{"formula": "(10-14)-oriented ZnSiBiSb surface", "sg": "No. 160", "xc": "DFT-PBEsol", "surface energy γ [J/m2]": 0.31}
{"formula": "LiGaGe-type lithium zinc antimonide", "xc": "DFT-r2SCAN", "bulk elastic modulus [GPa]": 51}